Formula, Symmetry, System, Method, Remark, Magnetization M [Bohr magnetons per atom]
NaCrSe2, R3m, "(11-20) surface, 3.7 Å film", HSE06 hybrid DFT, -, 0.8
B1 Ru1, -, "film, in (11-20) orientation,, approx. thickness 7 Å, Co instead of the outermost Ru", HSE06 hybrid DFT, -, 0.2
Mn3 Sn1(0001) surface, P63/mmc, 6.4 Å thick, r2SCAN meta-GGA, -, 2.4
Br2 Cl4 Mo1 Rb2, I4/mmm, -, HISS, -, 0.2
Ge1 Ni1 O3, R-3, -, HSE06 hybrid DFT, -, 0.4
Fe3 Mn1, P63/mmc, -, r2SCAN meta-GGA, -, 3.1
Rh2Ni3, -, "(001) film, about 13 Å thick ({110} on the underlying cubic axes), with Pt for the outermost Ni", HSE06 hybrid DFT, -, 1.0
Br4 Cr1 Li1, P2/m, "ultrathin sheet, 2 monolayers", TASK, -, 0.5
Ag6 Eu2 Si6 Sr1, Fmmm, -, TASK, -, 0.9
Al1 Cu1 Ni6, C2/m, -, N12, -, 0.2
Ga2 Mn1 O8 W1(010) surface, Cmmm, 10.0 Å thick, r2SCAN meta-GGA, -, 0.2
Fe4 Nb1 Ti1(10-10) surface, P-3m1, 12.1 Å thick, r2SCAN meta-GGA, doubtful, 1.2
CoPtNi2, I-4m2, "(100) surface, 9.0 Å film", rev-vdW-DF2, -, 0.9
SrMoF6, I4/m, "(110) surface, 13.0 Å film", BEEF-vdW, -, 0.2
Er1 I1 Se1, Pmmn, "ultrathin sheet, number of layers: 1", rVV10, not the ground state, 1.0
Sc2V2O7, C2/m, "(010) surface, 4.4 Å film", HISS, -, 0.2
Al3 Cr1(0001) surface, P63/mmc, 9.1 Å thick, TM, -, 0.5
Co2 Sb2 Sr1(101) surface, I4/mmm, 4.0 Å thick, HSE06 hybrid DFT, doubtful, 0.8
Cu4 Ni4 Pd1(110) surface, I4/mmm, 10.7 Å thick, HSE06 hybrid DFT, -, 0.4
Co1 Ru2(0001) surface, P-3m1, 18.9 Å thick, HSE06 hybrid DFT, -, 1.3
BaSrCrNbO6, F-43m, -, DFT (PBEsol), not the ground state, 0.3
Co2 K1 Se2, I4/mmm, -, r2SCAN meta-GGA, doubtful: it relaxed to a cell whose proportions differ from the given one's by over 8%, 1.0
Na2MoCl5F, Cm, -, r2SCAN meta-GGA, -, 0.2
Fe1 Pt2 Zn1(110) surface, P4/mmm, 5.9 Å thick, WC, -, 0.9